According to optPBE-vdW, trigonal indium gallium aluminum nitride (In3GaAl2N6) [P3m1] (biaxially strained by -1.2% in the (0001) plane) has a volume per atom of 13.3 Å3/atom. According to AM05, hexagonal lithium strontium phosphide (LiSrP) [P-6m2] (biaxially strained by -2.4% in the (11-20) plane) (remark: without LO-TO splitting) has a highest phonon wavenumber at q = 0 (without LO–TO splitting) of 471 cm-1. At the HSE06 hybrid DFT level, tetragonal Pt2Si (biaxially strained by -1.2% in the (100) plane) (remark: without LO-TO splitting) shows a highest phonon wavenumber at q = 0 (without LO–TO splitting) of 342 cm-1. According to HSE06 hybrid DFT, orthorhombic MgInIBrCl [Pmmm] has a computed band gap of 2.90 eV. At the r2SCAN meta-GGA level, YScAl2N4 [C2/m] (+1.5% biaxial strain in the (001) plane) shows an a of 10.35 Å, a b of 3.139 Å, a unit-cell parameter c of 5.410 Å, a density of 4.686 g/cm^3, an average nearest-neighbor distance ⟨dNN⟩ of 2.108 Å and a shortest bond length from Al to its first coordination sphere of 2.030 Å. At the HLE17 level, trigonal Ba2CoZnO2Se2 [P3m1] (at the lattice parameters of Sr2CoZnO2Se2) shows a magnetization M of 0.37 Bohr magnetons per atom. At the vdW-DF-cx level, monoclinic GeSiS2Se2 [C2] shows a computed lowest direct bandgap of 1.880 eV. At the mBEEF level, tetragonal BaSe2S [P-42_1m] shows an E_f of -1.15 eV per atom. According to DFT (PBEsol), hexagonal lead oxide (PbO) [P6_3/mmc] has a softest optical mode frequency at q = 0 (negative if unstable) of -135.8 cm-1. At the DFT-LDA level, tetragonal intermetallic In2SnPb [I-4m2] (-1% uniaxial strain parallel to [010]) shows a computed band gap of 0.00 eV. At the optPBE-vdW level, CuInSTe [I212121] shows a volume per atom of 26.7 Å3/atom. According to r2SCAN meta-GGA, hexagonal molybdenum nitride (MoN) [P6_3/mmc] (biaxially strained by -2.4% in the (11-20) plane) (remark: without LO-TO splitting) has a highest phonon wavenumber at q = 0 (without LO–TO splitting) of 649 cm-1. At the HSE06+BSE level, 8H-SiC (P = 2.5 GPa) shows an index of refraction n at a wavelength of 589 nm accounting for electron-hole attraction of 2.717. In experiments on SiC (phase not stated) at ambient pressure, the refractive index is 2.68. According to r2SCAN meta-GGA, RbMgAgTe2 [I-4m2] has a density of 4.868 g/cm^3, an average nearest-neighbor distance ⟨dNN⟩ of 3.062 Å, an a of 4.546 Å, a unit-cell parameter c of 15.61 Å and a Rb-site bond length averaged over the 8 nearest neighbours of 3.879 Å. According to DSH, monoclinic magnesium lead iodide (Mg2PbI6) [C2/m] has a computed lowest direct bandgap of 4.408 eV. At the r2SCAN meta-GGA level, SrCaPb2TeS3 [Pm] (on the lattice of SrCaSn2TeS3) shows an average nearest-neighbor distance ⟨dNN⟩ of 2.880 Å and a Pb-site bond length averaged over the 6 nearest neighbours of 3.132 Å. According to r2SCAN meta-GGA, triclinic scandium bismuth sulfide (ScBiS2) [P1] (remark: doubtful) has an orientationally averaged electronic relative permittivity εr,∞ of 9.859 and a directionally averaged long-wavelength refractive index of 3.140. According to SevenNet-0 (machine-learned potential), PdNi2Cd3 [P4/mmm] has a highest phonon frequency at q = 0 for the cell used in the calculation of 194.9 cm-1. At the r2SCAN meta-GGA level, AgCuAl2S4 [I-42m] shows an incompressibility of 81 GPa. According to DFT (PBEsol), tetragonal zirconium nickel silicide (ZrNiSi2) [P4/nmm] has a single-crystal elastic constant C33 of 196.1 GPa, a single-crystal elastic constant C44 of 124.6 GPa, a polycrystalline Poisson's ratio ν (Hill average) of 0.239, an isotropic aggregate VP of 6.810 km/s, a shear sound speed (polycrystalline) of 3.990 km/s and an elastic-constant Debye temperature TD of 535.9 K. At the MACE-MPA-0 (machine-learned potential) level, orthorhombic intermetallic Mn2Fe4AlSn5 [Immm] shows a Voigt–Reuss–Hill shear modulus of 49.29 GPa, a Young's modulus E in the Hill approximation of 125.4 GPa, a highest phonon frequency at q = 0 for the cell used in the calculation of 253.1 cm-1, an energy of mixing ΔE_mix (reference states: MnFe2Sn3 and MnFe2Al3, both in space group Cmmm) of 23.39 meV per atom, a polycrystalline Poisson's ratio ν (Hill average) of 0.272 and an isotropic aggregate VP of 4.615 km/s. At the r2SCAN meta-GGA level, tetragonal intermetallic Mg3ZrRh4 [P4/mmm] shows an E_f of -0.71 eV per atom. At the DFT (PBEsol) level, hexagonal intermetallic TiCo5 [P-62m] shows an E_f of -0.14 eV per atom. According to PET-OMat-S (machine-learned potential), trigonal lanthanum indium aluminum germanide (LaInAlGe2) [P3m1] has a volume per atom of 24.9 Å3/atom.